Simulation summary

Q: What does HSE06 on r²SCAN geometries give for an In atom (bonded to 4 O at 2.04 to 2.14 Å) in low-density a-InGaZnO4 (ρ = 4.75 g/cm³) (quenched sample no. 4, free of defects) (remark: such values missed their lab check, which had only other elements; a learned potential made the glass)?
A: The ¹¹⁵In NMR quadrupolar coupling parameter C_Q is 207 MHz.

Task: estimate the HSE06 ΔSCF on r²SCAN geometries result for the complex formed by boron substituting for silicon and oxygen substituting for nitrogen in β-N4Si3 (charge 0, on the N site with 3 Si at 1.73 Å, atom: O with 2 Si at 1.65 Å, part of the defect) (remark: such values missed their lab check).
Answer: O 1s BE shift referenced to the oxygen-on-nitrogen defect with charge +1 -2.40 eV

Q: What does r²SCAN give for Ta (space group Im-3m) (under a constant hydrostatic pressure of 4 GPa, in shear on (112) along [-1-11], other stresses relaxed, stress and strain counted from the hydrostatic state)?
A: The lowest Christoffel eigenvalue ρv² over all propagation directions at 10.5% shear strain is 30.1 GPa and the lowest Christoffel eigenvalue ρv² over all propagation directions at 14% shear strain is 17.7 GPa.

Task: estimate the transition-state theory on rev-vdW-DF2//r²SCAN+rVV10 result for the reaction O-H* + Ru(EtCp)2 → O-Ru(EtCp)* + EtCpH (Ru(EtCp)2 = bis(ethylcyclopentadienyl)ruthenium) at a full inhibitor layer of trimethoxy(propyl)silane (bound by Si(nPr)(OMe)3 + H* → SiC5H13O2* + CH4O; 2.8 per nm²), less one molecule per cell, on amorphous SiO2 with 4.1 OH per nm² (1.45 nm² cell, gas at 10 Pa) (remark: not checked against measurements; one patch of a glass that a learned potential made; the slab has a lower form; with estimated vibrations).
Answer: Arrhenius activation energy Ea with the adsorbed state as initial state, T = 250 °C 2.36 eV, log10(k/s⁻¹) from the adsorbed state at 250 °C -11.7, log10 kr (reverse reaction, kr in s⁻¹) at 250 °C 5.4, EA (Arrhenius) for volatile product desorption at 250 °C 1.23 eV, log10 of the rate coefficient for desorption of the gaseous product in s⁻¹ at 250 °C 5.9 and log10 of the reactive sticking probability at 250 °C -23.9

Q: What does RPBE ΔSCF on r²SCAN+rVV10 geometries give for a C atom (bonded to 3 H and C; one of 3 alike) of intact adsorbed (2,4-dimethylpentadienyl)(ethylcyclopentadienyl)ruthenium on adsorbate-free W (110) facet (surface concentration Γ = 0.88 nm⁻²) (remark: its lab check passed, but had no case like this; partly dissociated, with a bond stretched by over 18%)?
A: The Fermi-referenced C 1s XPS binding energy calibrated to a single measured peak is 285.03 eV.

Task: estimate the PBE0-D3(BJ)//ωB97X-D3(BJ) result for the gas-phase EI fragmentation CrS3 + e⁻ → [CrS2]⁺ (rearrangement ion) + S + 2e⁻ (remark: not checked against measurements).
Answer: thermochemical threshold at 0 K 9.56 eV

Task: estimate the RPBE at r²SCAN's lattice result for the complex formed by carbon at a substitutional site and a fluorine interstitial in Si (net charge +1, C1 with pseudo-Cs symmetry).
Answer: average F–Si bond length (2 bonds of the defect F, 64-site supercell, single k-point) 1.789 Å and average C–Si bond length (2 bonds of the defect C, 64-site supercell, single k-point) 1.974 Å

Q: What does ωB97M-V//ωB97X-D3(BJ) give for O⁺ elimination from MoO2Cl2⁺ in vacuum to yield MoOCl2 (remark: not checked against measurements)?
A: The dissociation energy (T = 0 K) is 7.87 eV.

Task: estimate the RPBE//r²SCAN+rVV10 result for the reaction Mo(C6H6)2 → C12H11Mo* + H* (by C-H scission) on bare Co(0001) (0.84 nm² cell) (remark: r2SCAN+rVV10 missed its lab check on barriers; a higher saddle may lie on the way; crowded by its periodic images; the adsorbed molecule has a nearly broken bond).
Answer: ΔE‡ (from the adsorbed state) 1.11 eV

Task: estimate the transition-state theory on optB88-vdW//r²SCAN+rVV10 result for the reaction RuCp2 → C10H9Ru* + H* (by C-H scission; RuCp2 = bis(cyclopentadienyl)ruthenium) at a full inhibitor layer of butylphosphonic acid (bound by BuPO3H2 → PC4H10O3* + ½ H2; 5.4 per nm²) on bare (111) face of copper (surface cell area 1.48 nm², p = 10 Pa) (remark: not checked against measurements; a surface atom is drawn up, over an unknown barrier; an inhibitor lifts off the surface, over an unknown barrier; from a constrained structure, not a true saddle; includes a rearrangement of the surface; the inhibitors move aside, over an unknown barrier; with estimated vibrations).
Answer: Arrhenius activation energy Ea with the adsorbed state as initial state, T = 250 °C 3.53 eV, log10(k/s⁻¹) from the adsorbed state at 250 °C -21.3 and log10 of the reactive sticking probability at 250 °C -33.1

Q: What does rev-vdW-DF2 give for the elementary step CH3C(CH3)NH* + * → CH3C(CH3)N* + H* on TaSi2(10-12) with Si termination (remark: the surface itself rearranges)?
A: The length of the breaking N-H bond in the transition state is 1.46 Å, the magnitude of the imaginary frequency at the transition state in the rigid-slab approximation is 1307 cm⁻¹, the net atomic Bader charges summed over the adsorbate in the transition state is -1.30 e and the ZPE correction to the forward barrier is -0.21 eV.

Task: estimate the ωB97M-V//ωB97X-D3(BJ) result for the gas-phase dissociation MoClI⁻ → MoCl + I⁻ (remark: not checked against measurements).
Answer: dissociation energy (T = 0 K) 2.27 eV

Q: What does r²SCAN on r²SCAN+rVV10 geometries give for an N atom (in C12H29N3Ta; bonded to 2 C and Ta) of reacted Ta(NtBu)(NEt2)3 (split into C12H29N3Ta (on Si and Ti) and C4H10N (on Si and Ti)) on pristine C54 TiSi2(001) (surface concentration Γ = 0.64 nm⁻²) (remark: the thin slab distorts; the surface is metastable, as it has a lower form; other products may be lower)?
A: The ground-state QTAIM charge of N is -1.22 e, the Bader charge on N in the core-hole state, including the charge of the hole is -1.17 e and the extra electrons in the adsorbate's Bader volumes with the core hole relative to the ground state (overestimate of charge transfer) is 0.68.

Q: What does RPBE + dilute-defect thermodynamics give for a silicon interstitial in CoSi2 (space group Fm-3m) (lowest-energy non-dumbbell interstitial found, in an open site) (remark: not checked against measurements)?
A: The effective formation energy at 300 °C in the stoichiometric crystal is 2.31 eV, the effective formation energy at 300 °C with 0.2 at.% excess Co is 2.62 eV and the effective formation energy at 300 °C with 0.2 at.% excess Si is 2.13 eV.

Task: estimate the ωB97M-V/SMD//B3LYP-D4 result for the intermediate in the aqueous oxidation of the Si-Si bond of SiH(OH)-Si on an edge of a ten-atom cage cut from silicon and capped with H, as on a (100) face (a cluster model of silicon) by peracetic acid (3 further explicit waters, etchant at 1 mol/L, multistep oxidation; at this point: adduct).
Answer: Wiberg bond order between the central Si and the leaving Si 0.95, IAO charge on the central Si atom 0.64 e and IAO atomic charge on the departing Si atom 0.03 e

Q: What does ωB97M-V//r²SCAN+rVV10 give for the reaction O-H* + Hf(OtBu)4 → O-Hf(OtBu)3* + tBuOH (Hf(OtBu)4 = tetrakis(tert-butoxo)hafnium) at a full inhibitor layer of acetic acid (bound by AcOH + OH* → C2H3O2* + H2O; 6.7 per nm²), less one molecule per cell, on amorphous HfO2 with 6.7 OH per nm² (1.19 nm² cell) (remark: not checked against measurements; a higher saddle may lie on the way; a surface atom is drawn up, over an unknown barrier; an unconfirmed saddle; crowded by its periodic images; one patch of a glass that a learned potential made)?
A: The ΔE‡ (from the adsorbed state) is 1.13 eV.

Q: What does RPBE give for Mn substituting for Ni at the Σ5 (310)[001] symmetric tilt grain boundary in CsCl-type NiAl (one solute atom per 0.78 nm²) (remark: not checked against measurements)?
A: The change in ideal work of separation per segregant atom, Rice-Wang thermodynamic model, segregant remaining at its as-fractured site (negative if embrittling) is 0.36 eV.

Task: estimate the PBEsol + Boltzmann transport with a constant mean free path result for Pd2Zn (space group Pnma) (r2SCAN structure, axes b < a < c) (remark: not checked against measurements).
Answer: orbital contribution to the transverse MR ratio (3-axis avg., B·λ = 100 T·nm) 2.9 %, orbital contribution to the transverse MR ratio (3-axis avg., B·λ = 1000 T·nm) 48 %, longitudinal orbital MR ratio [ρ(B) − ρ(0)]/ρ(0) at Bℓ = 100 T nm, three-axis mean 0.85 % and longitudinal orbital MR ratio [ρ(B) − ρ(0)]/ρ(0) at Bℓ = 1000 T nm, three-axis mean 12 %

Task: estimate the RPBE on r²SCAN geometries result for the intrinsic I2 fault on the (0001) plane in Os (space group P6_3/mmc) (2% biaxial compressive strain in the plane) (remark: not checked against measurements).
Answer: fault energy per unit area 625 mJ/m²

Q: What does CCSD(T)//ωB97X-D3(BJ) give for the gas-phase dissociative electron attachment e⁻ + PMe2(NCO) → PMe2⁻ + NCO (remark: not checked against measurements)?
A: The thermochemical threshold at 0 K is 3.26 eV.

Task: estimate the HSE06//r²SCAN+rVV10 result for hydroxylated wurtzite ZnO(0001), with 5.6 bridging OH per nm², after replacing 5.5 OH per nm² by Br (1.08 nm² cell) (remark: the polar slab has an unscreened field).
Answer: E_HOMO of the slab (vs. vacuum level) -8.00 eV and E_CBM − E_vac of the slab -5.13 eV

Q: What does r²SCAN+rVV10 give for planar-constrained hexagonal h-GaN with 8.33% of the cations replaced by Y (in-plane cell vectors of the wurtzite phase's (0001) plane scaled by -1% biaxial strain, one special quasi-random Ga44Y4N48 cell) (remark: not checked against measurements)?
A: The cell length a is 3.199 Å and the c lattice parameter is 5.284 Å.

Q: What does r²SCAN+rVV10 give for fluorine adatom on the clean TiN (100) surface (at an adsorbate coverage of 0.86 per square nanometre)?
A: The surface deformation energy is 0.65 eV, the interaction energy between the distorted adsorbate and distorted surface is -6.21 eV, the ΔEc,nl on adsorption (nonlocal dispersion term) is -0.05 eV, the change in vibrational zero-point energy (ZPE) due to adsorption is 0.05 eV and the maximum harmonic frequency of the adsorbate is 609 cm⁻¹.

Task: estimate the transition-state theory on r²SCAN+rVV10 result for the reaction SiHCl(g) → SiHCl* (addition to dangling bonds; the Si atom bridges the two sites) at two neighbouring top atoms (bare C and bare C) on otherwise H-covered 4H-SiC(000-1) (0.98 nm² cell) (remark: this method missed its lab check on barriers; a spin crossing wasn't calculated; the saddle may be that of another motion).
Answer: lg(k/s⁻¹), adsorbed state → TS, at 1100 °C 12.0, lg(k/s⁻¹), adsorbed state → TS, at 1350 °C 12.0 and lg(k/s⁻¹), adsorbed state → TS, at 1600 °C 12.0